First-principles data

compound & symmetry & case & theory & remark & result \\
\hline
hexagonal chromium disilicide & - & Pt_Si center, on 1 of 18 sublattice sites & DFT (r2SCAN) & - & calculated energy gap between occupied and unoccupied states 0.000 eV \\
Hf2TiS5Se & - & Sb_Hf center (next to 6 S) in a sheet, x_Sb = 16.7% & TASK & - & calculated energy gap between occupied and unoccupied states 0.000 eV \\
Ba3ZnO4 & R-3c & Vac_Ba^{0} center, cell size N_atoms = 32 & DD-RSH-CAM & - & calculated energy gap between occupied and unoccupied states 2.748 eV; net spin magnetisation per cell 2 Bohr magnetons; largest atomic spin magnetic moment 0.903 Bohr magnetons \\
W2Mo2S7Te & Pm & Fe_Mo center (next to 5 S and 1 Te), on 1 of 4 sublattice sites & DFT (PBEsol) & - & calculated energy gap between occupied and unoccupied states 0.000 eV \\
Sn2Ge5Si9 & P1 & - & GFN1-xTB (tight binding) & - & calculated energy gap between occupied and unoccupied states 0.165 eV \\
TiSiO4 (titanium orthosilicate) & P63mc & Cu_i^{0} center, cell size N_atoms = 36 & hybrid DFT (HSE06) & - & calculated energy gap between occupied and unoccupied states 1.494 eV; net spin magnetisation per cell 1 Bohr magnetons; largest atomic spin magnetic moment 0.303 Bohr magnetons \\
InGaAs2 & Pmm2 & In_As^{0} center (next to 4 Ga), cell size N_atoms = 24 & DFT (r2SCAN) & - & calculated energy gap between occupied and unoccupied states 0.000 eV \\
In2AlAs3 & P63mc & - & DFT (LDA) & - & calculated energy gap between occupied and unoccupied states 0.028 eV \\
GeTe (germanium telluride) & P4/m & - & optB88-vdW & - & calculated energy gap between occupied and unoccupied states 0.000 eV \\
MgNbRuIr & F-43m & Mg_Nb^{0} center, cell size N_atoms = 32 & GAM & - & calculated energy gap between occupied and unoccupied states 0.000 eV \\
Bi3InTe6 & Cm & Sb_Bi center (site 3 of 3), on 1 of 9 sublattice sites & rVV10 & - & calculated energy gap between occupied and unoccupied states 0.113 eV \\
MoGe5N8 & Pmma & small pair separation & hybrid DFT (HSE06) & doubtful: the moment doesn't fit the electron count, so bands are partly filled on this k-mesh & calculated energy gap between occupied and unoccupied states 0.000 eV; net spin magnetisation per cell 1 Bohr magnetons; largest atomic spin magnetic moment 0.449 Bohr magnetons \\
In2AlP3 & Pm & P_i^{0} center, cell size N_atoms = 24 & hybrid DFT (HSE06) & - & calculated energy gap between occupied and unoccupied states 0.000 eV \\
SnSi7C2Ge6 & Cm & P substituting for C (4-fold site), 1 in 6 & hybrid DFT (HSE06) & - & calculated energy gap between occupied and unoccupied states 0.000 eV \\
beta-magnesium molybdate & C2/m & Ni_Mo center (site 2 of 2), on 1 of 4 sublattice sites & AM05 & - & calculated energy gap between occupied and unoccupied states 0.000 eV \\
KNaWO2F4 & P4/nmm & neutral O vacancy (site 1 of 2), 36-atom cell & r²SCANh & - & calculated energy gap between occupied and unoccupied states 0.000 eV \\
Al5P4Sb & R3m & As substituting for P (site 1 of 4), 1 in 12 & DFT (LDA) & - & calculated energy gap between occupied and unoccupied states 0.028 eV \\
YSc3In2N6 & P3m1 & O_N center (site 1 of 6), on 1 of 24 sublattice sites & hybrid DFT (HSE06) & - & calculated energy gap between occupied and unoccupied states 0.000 eV \\
W3MoS6Te2 & P3m1 & Vac_S^{0} center (site 2 of 6), cell size N_atoms = 36 & r²SCAN+rVV10 & - & calculated energy gap between occupied and unoccupied states 0.000 eV \\
Na2PtTe2 & Cmc21 & As_Te center (5-fold site), on 1 of 12 sublattice sites & DD-PBE0 & - & calculated energy gap between occupied and unoccupied states 0.561 eV; net spin magnetisation per cell 1 Bohr magnetons; largest atomic spin magnetic moment 0.277 Bohr magnetons \\
In4NP3 & Pmm2 & Vac_N^{0} center, cell size N_atoms = 32 & hybrid DFT (HSE06) & doubtful: the moment doesn't fit the electron count, so bands are partly filled on this k-mesh & calculated energy gap between occupied and unoccupied states 0.000 eV; net spin magnetisation per cell 0.750 Bohr magnetons; largest atomic spin magnetic moment 0.044 Bohr magnetons \\
MgScCrS4 & Imma & Ti_Sc center, on 1 of 4 sublattice sites & hybrid DFT (HSE06) & - & calculated energy gap between occupied and unoccupied states 1.648 eV; net spin magnetisation per cell 13 Bohr magnetons; largest atomic spin magnetic moment 2.991 Bohr magnetons \\
Ga7N4P3 & R3m & Si_P center (site 2 of 3), x_Si = 11.1% & BEEF-vdW & - & calculated energy gap between occupied and unoccupied states 0.000 eV \\
In3AlP2As2 & C2 & Al_As^{0} center, cell size N_atoms = 32 & hybrid DFT (HSE06) & - & calculated energy gap between occupied and unoccupied states 0.000 eV; largest atomic spin magnetic moment 0.000 Bohr magnetons \\